Calculated properties

Ti substituting for In (next to 3 As and 1 P) in In4Ga2PAs5 (C2) (1 in 12) was studied in SevenNet-0 (machine-learned potential), where its substitutional energy equals -0.69 eV. Within r2SCAN meta-GGA, a (010) slab of Hg₃SeTe₂ (Imm2) (thickness t = 6.8 Å) is found to have a VBM depth below vacuum of 5.22 eV. Within MS1, a neutral Si-on-Mn antisite (14-fold site) in MnFeSi (P3m1) (36-atom cell) (remark: not the ground state; doubtful: the moment doesn't fit the electron count, so bands are partly filled on this k-mesh) is found to have a net magnetic moment of the simulation cell (spin only) of 10.32 μ_B and a max. atomic spin moment ms of 2.185 μ_B. The neutral v_O defect (next to 2 Ta and 1 V) in VTaO₄ (vanadium tantalum oxide) (I4₁md) (simulation box of 36 atoms) was studied in r2SCAN meta-GGA, where its net magnetic moment of the simulation cell (spin only) equals 14 μ_B and its max. atomic spin moment ms equals 1.842 μ_B. Mg2SbPO6 (Cmcm) was studied in SOGGA11, where its electron effective mass m* equals 1.14 m_0. Within HISS, NiAuAgIn2 (P3m1) is found to have an electronic density of states near the Fermi level (within about 0.2 eV) of 0.346 states/eV per atom. A (010) slab of Sr-Rh-Ag compound Sr₄RhAg (C2/c) (thickness t = 14.4 Å) was studied in r2SCAN+D3(BJ)-ATM, where its specific surface energy equals 0.48 J/m². A (101̄1) slab of MgFe₆Ge₄ (magnesium iron germanide) (R3̄m) (thickness t = 12.6 Å) was studied in r2SCAN meta-GGA (remark: doubtful), where its specific surface energy equals 1.41 J/m². A (101) slab of Ta-W-Mo compound Ta₃WMo₂ (P4/mmm) (thickness t = 12.1 Å) was studied in HSE06 hybrid DFT, where its calculated band gap equals 0.00 eV. The neutral V_Y defect in YScInN₃ (yttrium scandium indium nitride) (P4/nmm) (48-atom cell, μi = μi(pure element)) was studied in SevenNet-l3i5 (machine-learned potential), where its defect formation energy equals 6.95 eV. Within DFT (PBEsol), a (001) slab of SrLa₂SnO₆ (strontium lanthanum tin oxide) (P2₁/c) (thickness t = 9.0 Å) is found to have an E_vac − E_CBM of 3.14 eV. Within HSE12s, RbCrVCl₆ (rubidium chromium vanadium chloride) (P312) (remark: doubtful) is found to have an orientationally averaged effective hole mass (harmonic average) of 6.348 m_0. Within DFT (PBEsol), Cu substituting for Cr in V5W2Cr (I4/mmm) (1 in 4) is found to have a substitutional energy of 0.58 eV. A (112̄0) slab of Pb₃SnO₆ (lead tin oxide) (R3̄) (thickness t = 8.9 Å) was studied in MACE-MPA-0 (machine-learned potential), where its specific surface energy equals 0.64 J/m². Mo substituting for Se in trigonal Se (P3121) (1.85% Mo) was studied in rVV10, where its net magnetic moment of the simulation cell (spin only) equals 2 μ_B and its max. atomic spin moment ms equals 1.149 μ_B. The (100) surface of CaRh2Ge2 (P4/nmm) (4.2 Å film) was studied in r2SCAN+SOC, where its electronic density of states near the Fermi level (within about 0.2 eV) equals 0.538 states/eV per atom.